First-principles data

[DFT-r2SCAN] single C atom inserted into amorphous Ru80P20, in one cell, at the highest saddle of the easiest endless path, with nearby atoms Ru 1.87, Ru 1.88, Ru 2.03, Ru 2.05 Å away (remark: a learned potential made the glass): Bader charge of C = -0.68 e, rough partial volume of C = 8.2 Å³, largest displacement of a host atom (one of Ru) = 0.53 Å
[r2SCAN on r2SCAN+rVV10 geometries] hydroxylated (0001) surface of wurtzite ZnO with 5.6 bridging OH groups per nm², C atom (in C5H14NOSn; bonded to 3 H and N; one of 2 alike) of the adsorbed product of the step O-Sn(iPr)(NMe2)2* + H2O → O-Sn(iPr)(NMe2)(OH)* + HNMe2 (earlier: Sn(iPr)(NMe2)3 binds at O-H and loses NMe2 as HNMe2), adsorption density 0.92 nm⁻² (remark: the slab has an unscreened polarization field; the product may have lower forms): Bader charge of C (ground state) = 0.29 e, Bader charge of C (with the core hole, counting its charge) = -0.79 e, adsorbate's gain of Bader electrons with the core hole (which overstates the charge transfer) = 0.16, range of the initial-state C 1s shifts over the like atoms (highest less lowest) = 0.17 eV
[r2SCAN on r2SCAN+rVV10 geometries] clean bixbyite In2O3(111) surface, C atom (bonded to 2 H, O and C) of intact adsorbed EtOH, adsorption density 0.56 nm⁻²: Bader charge of C (ground state) = 0.50 e, Bader charge of C (with the core hole, counting its charge) = -0.58 e, adsorbate's gain of Bader electrons with the core hole (which overstates the charge transfer) = 0.15
[r2SCAN on r2SCAN+rVV10 geometries] hydroxylated monoclinic ZrO2(-111) surface (4.5 bridging OH/nm²), C atom (bonded to 3 C) of intact adsorbed benzaldehyde, adsorption density 0.75 nm⁻² (remark: a bond of the surface opens): Bader charge of C (ground state) = 0.00 e, Bader charge of C (with the core hole, counting its charge) = -1.18 e, adsorbate's gain of Bader electrons with the core hole (which overstates the charge transfer) = 0.18
[r2SCAN on r2SCAN+rVV10 geometries] Al(111) (clean surface), C atom (in C8H13Pt; bonded to 3 H and C) of the adsorbed product of the step Pt(MeCp)Me3 → Pt(MeCp)Me2* + Me*, adsorption density 0.91 nm⁻² (remark: the product may have lower forms; the hole is probably overscreened in this small cell; a charge-transfer final state, so the main line may lie higher): Bader charge of C (with the core hole, counting its charge) = -1.12 e, adsorbate's gain of Bader electrons with the core hole (which overstates the charge transfer) = 0.46
[r2SCAN on r2SCAN+rVV10 geometries] clean GaAs(110) surface, C atom (bonded to H and 2 C; one of 2 alike) of intact adsorbed MgCp2, adsorption density 0.74 nm⁻² (remark: partly dissociated, with a bond stretched by over 18%): Bader charge of C (ground state) = -0.13 e, Bader charge of C (with the core hole, counting its charge) = -1.22 e, adsorbate's gain of Bader electrons with the core hole (which overstates the charge transfer) = 0.25, range of the initial-state C 1s shifts over the like atoms (highest less lowest) = 0.18 eV
[r2SCAN on r2SCAN+rVV10 geometries] hydroxylated α-Al2O3(1-102), with 4.1 terminal OH and 4.1 bridging OH per nm², C atom (bonded to 3 H and C) of intact adsorbed acetic acid, coverage 0.82 per nm² (remark: a bond of the surface opens): Bader charge of C (ground state) = -0.07 e, Bader charge of C (with the core hole, counting its charge) = -1.12 e, adsorbate's gain of Bader electrons with the core hole (which overstates the charge transfer) = 0.19
[r2SCAN on r2SCAN+rVV10 geometries] bare NiSi(010), in the setting Pnma, whose b is the shortest axis, C atom (bonded to 3 H and N; one of 4 alike) of intact adsorbed Hf(NEtMe)4, coverage 0.44 per nm² (remark: the thin slab distorts; the surface is metastable, as it has a lower form; a charge-transfer final state, so the main line may lie higher): Bader charge of C (with the core hole, counting its charge) = -0.77 e, adsorbate's gain of Bader electrons with the core hole (which overstates the charge transfer) = 0.54